| crystal | case | functional | remark | result |
|---|---|---|---|---|
| the aqueous cleavage of the Si-H bond of SiH3-H by NH2O⁻ | 3 further explicit waters, etchant at 1 mol/L, associative path | LC-ωPBE-D3(BJ)/SMD//B3LYP-D4 | this method missed its lab check | Gibbs free energy barrier at 25 °C (largest rise from the reactants or any preceding minimum) 71.7 kJ/mol; log₁₀(k_TST/s⁻¹) per bond (25 °C, [etchant] = 1 M) 0.2 |
| Si(SiH3)3-Cl + OH⁻ (Si-Cl cleavage in water, cluster model of halogen-etched Si) | with 4 extra explicit water molecules and 1 M etchant, via a direct route with no adduct, other than the lowest route identified | r2SCAN-D4/SMD//B3LYP-D4 | this method missed its lab check; rough, as a constrained structure stands in for a saddle | Gibbs free energy barrier at 25 °C (largest rise from the reactants or any preceding minimum) 33.6 kJ/mol |
| Si-N cleavage reaction in the SiN_x wet etch by aqueous H3PO4 (model cluster Si(OH)3-NHSiH3) | explicit solvation by 2 further H2O, 1 mol dm⁻³ etchant, by an associative mechanism | ωB97M-V/C-PCM//B3LYP-D4 | this method missed its lab check; ωB97M-V's Si-N barriers are far below those from measured etch rates | Gibbs free energy barrier at 25 °C (largest rise from the reactants or any preceding minimum) 35.3 kJ/mol; log₁₀(k_TST/s⁻¹) per bond (25 °C, [etchant] = 1 M) 6.6 |
| the aqueous oxidation of the Si-H bond of Si(SiH3)3-H (a cluster model of silicon) by HO2⁻ | 4 further explicit waters, etchant at 1 mol/L, an alternative to the lowest path found, one-step oxidation | ωB97M-V/SMD//B3LYP-D4 | this method missed its lab check; probably too high, as this functional overestimates saddles with a long O-O bond | Gibbs free energy barrier at 25 °C (largest rise from the reactants or any preceding minimum) 99.2 kJ/mol |
| aqueous cleavage of the Si-Si bond of SiH(OSiH3)2-SiH3 (a cluster model of silicon's native oxide) by HF2⁻ with NH4⁺ | with 3 extra water molecules treated explicitly, 1 mol L⁻¹ preassembled etchant, via an associative pathway | PBE0-D3(BJ)/SMD//B3LYP-D4 | this method missed its lab check; B3LYP-D4 and ωB97M-V disagree, so the saddle may be misplaced | Gibbs free energy barrier at 25 °C (largest rise from the reactants or any preceding minimum) 78.8 kJ/mol; log10 k (Eyring, per bond, k in s⁻¹, 25 °C, 1 M preassociated etchant) -1.0 |
| the aqueous cleavage of the Al-N bond of AlCl2(H2O)-NH2 (a cluster model of AlN) by HF | 3 further explicit waters, etchant at 1 mol/L, a path on which the metal first binds the new group | LC-ωPBE-D3(BJ)/SMD//B3LYP-D4 | this method missed its lab check; the metal has fewer neighbors than in many solids, so may react far more easily than its film; the metal may hold too few waters; ωB97M-V's barriers on metals are below measured ones | Gibbs free energy barrier at 25 °C (largest rise from the reactants or any preceding minimum) 57.6 kJ/mol; log₁₀(k_TST/s⁻¹) per bond (25 °C, [etchant] = 1 M) 2.7 |
| aqueous-phase scission of the molybdenum–oxygen bond in MoO2(OH)-OMoO2OH (a molecular model for MoO3) by H3PO4 | explicit solvation by 2 further H2O, 1 mol dm⁻³ etchant, mechanism in which the metal first coordinates the new ligand | LC-ωPBE-D3(BJ)/SMD//B3LYP-D4 | this method missed its lab check; a lower path may exist; the metal has fewer neighbors than in many solids, so may react far more easily than its film; the metal may hold too few waters; ωB97M-V's barriers on metals are below measured ones; forms with a further bridge, which can be much lower, were left out | Gibbs free energy barrier at 25 °C (largest rise from the reactants or any preceding minimum) 31.3 kJ/mol; log₁₀(k_TST/s⁻¹) per bond (25 °C, [etchant] = 1 M) 7.3 |
| Si-Si scission by HF2⁻(aq) (Si model cluster: SiF3-SiH2SiH3) | explicit solvation by 3 further H2O, 1 mol dm⁻³ etchant, by an associative mechanism | ωB97M-V/C-PCM//B3LYP-D4 | this method missed its lab check | Gibbs free energy barrier at 25 °C (largest rise from the reactants or any preceding minimum) 58.8 kJ/mol; log₁₀(k_TST/s⁻¹) per bond (25 °C, [etchant] = 1 M) 2.5 |
| the aqueous cleavage of the Si-N bond of Si(OSiH3)2(NH2)-NHSiH3 (a cluster model of silicon oxynitride) by HF2⁻ with NH4⁺ | 3 further explicit waters, etchant at 1 mol/L, its parts already together, associative path | ωB97M-V/SMD//B3LYP-D4 | this method missed its lab check; probably overstates the barrier, as another protonated group would leave first; ωB97M-V's Si-N barriers are far below those from measured etch rates | Gibbs free energy barrier at 25 °C (largest rise from the reactants or any preceding minimum) 31.9 kJ/mol; log10 k (Eyring, per bond, k in s⁻¹, 25 °C, 1 M preassociated etchant) 7.2 |
| Si–H oxidation in SiH(SiH3)2–H (Si cluster model) by H2O2(aq) | 6 additional explicit water molecules, 1 M etchant, stepwise oxidation | ωB97M-V/C-PCM//B3LYP-D4 | this method missed its lab check | Gibbs free energy barrier at 25 °C (largest rise from the reactants or any preceding minimum) 151.1 kJ/mol; log₁₀(k_TST/s⁻¹) per bond (25 °C, [etchant] = 1 M) -13.7 |
| acid-hydrolytic rupture of the Si–N linkage of Si(NH2)3-NH2 (a molecular model of silicon nitride) by H3O⁺ in aqueous media | explicit solvation by 2 further H2O, 1 mol dm⁻³ etchant, by an associative mechanism | PBE0-D3(BJ)/SMD//B3LYP-D4 | this method missed its lab check; ωB97M-V's Si-N barriers are far below those from measured etch rates | Gibbs free energy barrier at 25 °C (largest rise from the reactants or any preceding minimum) 36.3 kJ/mol; log₁₀(k_TST/s⁻¹) per bond (25 °C, [etchant] = 1 M) 6.4 |
| aqueous-phase scission of the germanium–silicon bond in GeH2F-SiH3 (a molecular model for SiGe) by HF | 3 more waters included explicitly, 1 mol dm⁻³ etchant, proceeds directly with no adduct | ωB97M-V/C-PCM//B3LYP-D4 | this method missed its lab check; ωB97M-V's barriers for Ge and SiGe are far above those from measured etch rates | Gibbs free energy barrier at 25 °C (largest rise from the reactants or any preceding minimum) 174.3 kJ/mol; log₁₀(k_TST/s⁻¹) per bond (25 °C, [etchant] = 1 M) -17.7 |